Computed values

compound	space group	method	result
TlO(OH)	Pmn21	r²SCAN	shear modulus 35 GPa; Young's modulus 95 GPa
antimony monoiodide (100) surface	C2/m	r2SCAN+rVV10	surface energy 0.13 J/m²